Calculated properties

Compound  Symmetry  Functional  Remark  Enthalpy of formation [eV per atom]  experiment
MgPd5Al4  P4/mmm, #123  r2SCAN  -  -0.9  -
ordered HgPbAs0.5PSb0.5  C2, #5  r2SCAN  -  0.1  -
RbMg4P2As  P4/mmm, #123  PBEsol  -  -0.6  -
Cs2Cd2OSe2  C2/m, #12  LDA  -  -1.1  -
ordered MnRu2Al1.5In1.5  I4/mmm, #139  LDA  doubtful: it includes the strain energy of another functional's geometry  -0.1  -
ZrTaGa  P4/nmm, #129  LDA  -  -0.4  -
ordered SrTe0.75S0.25  Pm-3m, #221  PET-OMat-S+D3(BJ) (machine-learned potential)  -  -1.8  -
CoPt  Pmma  r2SCAN  not the ground state  -0.1  CoPt (P4/mmm): formation enthalpy -26.8 kJ/mol (ordered)
CGe2Si2  Imm2, #44  LDA  doubtful: it includes the strain energy of another functional's geometry  0.4  -
PtAg  P-3m1, #164  r2SCAN  -  0.0  -
SrCaCu2  Amm2  SCAN  doubtful: it includes the strain energy of another functional's geometry  -0.1  -
Ca2IrPt3  R-3m, #166  AM05  -  -0.8  -
ordered Hf0.25Zr0.75O2  I-42m, #121  MS0  -  -3.7  -
ordered In0.5Al0.25Ga0.25S  C2, #5  PBEsol  -  -0.7  -
Ag3SbS2TeSe  P1, #1  HSE06  -  -0.2  -
Cu2GeTe3  Imm2  MS-B86bl  doubtful: it includes the strain energy of another functional's geometry  -0.1  Cu2GeTe3 (phase not stated): formation enthalpy -92 kJ/mol (298 K, EMF)
Ba2IrAuN  P4/mmm, #123  r2SCAN  -  -0.8  -
TiAg2Sb  P4/mmm, #123  HSE06  -  -0.1  -
Ti3RuCd2  P4/mmm, #123  LDA  -  -0.2  -
Ba2GeS4  Ama2, #40  r2SCAN  -  -1.7  -
Sr2K2NiO2Te2  I4/mmm, #139  r²SCAN+rVV10  not the ground state  -1.5  -
ordered HfPtSe3.5Te0.5  P3m1, #156  r²SCAN+rVV10  -  -1.0  -
Li2ZnGeS2Se2  C2  MS-PBEl  -  -0.8  -
ordered CdSnAs0.5PSb0.5  C2, #5  SG4  -  0.0  -